Calculated properties

polar dissociation of an isolated AlCl2(OH) molecule to AlCl(OH)⁺ and Cl⁻ by electron impact by PBE0-D3(BJ)//ωB97X-D3(BJ) (remark: not checked against measurements) => reaction threshold energy from thermochemistry at 0 K 9.04 eV
AlH(N(CH3)2)2 adsorbed on Al-terminated Al3Ti(110) by r2SCAN+rVV10//rev-vdW-DF2 (remark: the same calculation in rev-vdW-DF2 missed its lab check on binding energies) => harmonic Gibbs free energy of adsorption at 10 Pa and 200 °C -1.50 eV, harmonic Gibbs free energy of adsorption at 10 Pa and 300 °C -1.19 eV, harmonic Gibbs free energy of adsorption at 10 Pa and 400 °C -0.87 eV
clean NiAl(110) surface, surface Al atom (bonded to 6 Ni and 3 Al, and to F of the adsorbate; 0.2 Å above the adsorbate-free surface's top heavy atom) beside reacted ClF3 (split into Cl (on Al and Ni) and 3 × F (on Al)), at a coverage of 1.08/nm² by RPBE ΔSCF on r2SCAN+rVV10 geometries (remark: its lab check passed, but had no case like this; other products may be lower) => E$_{B}$(Al 2p3/2) − E$_{B}$(substrate Al 2p3/2) 0.20 eV
amorphous SiOCN with 11% H (modelled as Si40O40N18C10H14), reaction Si-C + HF → Si-F + H-C of one molecule with one Si-C bond, at one 1.88 Å bond picked as typical, with the attacked Si bonded to 2 O, 1 N and 1 C, and the leaving C to 2 H and 2 Si at angles of 106°, 106° and 129° to the bond, in the product by r2SCAN+rVV10 (remark: the glass is a bond-switching model) => Si–C distance (attacked atom to leaving atom) 2.87 Å, d(Si–F) between the attacked atom and the F from the molecule 1.61 Å, r(F_mol···H_transferred) 2.02 Å, interatomic distance between the departing C and the migrating H 1.08 Å
4H-SiC [P63mc], B on C's site next to interstitial H, 4H polytype, charge 0, Cs symmetry, atom: the defect's H, with 1 B and 2 Si as neighbours by r2SCAN => on-site IFC along the stiffest principal axis (rest of the lattice fixed) 22.9 eV/Å², second-largest eigenvalue of the single-atom Hessian (all other atoms frozen) 8.51 eV/Å², minimum principal value of the onsite force-constant tensor Φ$_{ii}$ (all other atoms clamped) 0.34 eV/Å², H − D isotopic difference in harmonic zero-point vibrational energy (ZPVE) 75 meV
gaseous IrCl4⁻, triplet, anion of: iridium tetrachloride by B2GP-PLYP-D3(BJ)//ωB97X-D3(BJ) (remark: the singlet is spin-contaminated, so the true gap is probably about twice this) => singlet–triplet splitting ΔE$_{ST}$ (singlet minus triplet, no ZPE) 0.30 eV
3-atom Co cluster on TiN(111) terminated by a complete O layer at the positions of the next N layer, lowest-energy structure found, unreacted with the surface by RPBE (remark: the same calculation in r2SCAN+rVV10 missed its lab check; rests on an intact structure that is metastable against reacting with the surface; an idealized termination) => energy gain per atom on clustering of isolated adatoms (positive if clustering is favorable) 0.22 eV, single-atom removal energy, referenced to an isolated adatom on the surface 1.02 eV, energy per atom relative to the bulk metal 2.05 eV, E$_{b}$/n relative to isolated gas-phase atoms (positive = bound) 2.30 eV
cristobalite-like GeSe2 [I-42d], interstitial Mg by DD-RSH-CAM (remark: a lower state may be missing; this method missed its lab check) => transition level ε(+2/0) measured from the VBM 1.73 eV, transition level ε(+2/0) measured down from the CBM 1.14 eV